Simulation summary

Crystal, Symmetry, Theory, Result
BaAg2Au, R-3m, r2SCAN, interband ε_2 at 3 eV 5.0; interband ε_2 at 5 eV 5.7
Zr3NbIn2, Cmmm, r2SCAN, interband ε_2 at 0.5 eV 49; interband ε_2 at 0.75 eV 43; interband ε_2 at 1 eV 36; interband ε_2 at 1.25 eV 29; interband ε_2 at 1.5 eV 27; interband ε_2 at 2 eV 27